Simulation summary

Formula, Space group, System, Functional, Remark, Surface energy σ [J m⁻²]
PtCd, P4/mmm, (100) surface, r2SCAN meta-GGA, -, 1.3
Ca2BiO2(AsO4), Cmc21, (110) surface, r2SCAN meta-GGA, -, 0.7
Sc4Bi2O, I4/mmm, (001) face, r2SCAN meta-GGA, -, 0.5
LaAgOSe, P4/nmm, (101) face, r2SCAN meta-GGA, -, 0.8
TmPt2Si, Pnma, (211) face, r2SCAN meta-GGA, -, 1.5
Zr3BeO, Cmcm, (023) face, r2SCAN meta-GGA, -, 1.8
CaMn(C3H2O4)2·4H2O, C2/c, (10-1) surface, r2SCAN+U+rVV10, -, 0.2
CuAl2O4, Fd-3m, (110) surface, r2SCAN meta-GGA, may be polar, 1.9
Ti2GeC MAX phase, P63/mmc, (10-10) face, r2SCAN meta-GGA, -, 1.8
Ag2HgSiSe4, Pc, (110) face, r2SCAN+rVV10, -, 0.3
Pr3Cu4Si4, Immm, (011) face, r2SCAN meta-GGA, -, 1.3
HfTaC, Pnma, (102) face, r2SCAN meta-GGA, -, 2.8
CaSc2O4, Fd-3m, (100) face, r2SCAN+U+rVV10, may be polar, 1.9
Co14Au, P42/mnm, (210) surface, r2SCAN meta-GGA, -, 2.0
Sc2Mn3Ir, C2/m, (11-2) face, r2SCAN meta-GGA, -, 1.9
GdCuSb2, P4/nmm, (113) face, r2SCAN meta-GGA, -, 0.8